Computed values

[PBE] CsCaAl5Ge3 (space group P4mm), (001) surface, another cut: surface energy = 0.4 J m-2